Calculated properties

## the transition state of the gas-phase ligand exchange Ta(N(CH3)2)5 + Si2H6 → TaH(N(CH3)2)4 + CH3N(CH3)SiH2SiH3, singlet path
ωB97X-D3(BJ) results
d(Si–N) of the forming bond: 1.96 Å
MBO(Si···N) for the bond being formed: 0.61

## monoclinic HfO2 in P21/c, Nb on Hf's site next to Si on Hf's site, in its lowest form at each charge
DFT-r2SCAN results
remark: the supercell may bias an open shell's anisotropy; not checked against measurements
minimum principal component of the elastic dipole tensor for q = 0 (positive = expansive): -18.4 eV
median of the three elastic dipole tensor eigenvalues for the defect with charge 0 (positive when the crystal tends to expand): 2.1 eV
largest principal value of the elastic dipole tensor in charge state 0 (positive for lattice expansion): 4.7 eV

## gaseous ZrCpMe2, name: (cyclopentadienyl)dimethylzirconium
G0W0@ωB97X-D3(BJ)//ωB97X-D3(BJ) results
remark: not checked against measurements
IE of occupied level 13, numbered from the top with degenerate levels merged: 27.0 eV
IE of occupied level 14, numbered from the top with degenerate levels merged: 35.6 eV
IE of occupied level 15, numbered from the top with degenerate levels merged: 36.1 eV

## a single Pt adatom at a close-packed step of W(110)
RPBE results
remark: the same calculation in r2SCAN+rVV10 missed its lab check on barriers
upper-terrace diffusion barrier (hopping): 0.577 eV
diffusion barrier for hopping along the lower step edge: 0.395 eV
step-down diffusion barrier via the hopping mechanism, relative to the upper-edge site: 0.496 eV
Schwoebel barrier for hopping over the step edge (descent saddle less terrace saddle): 0.014 eV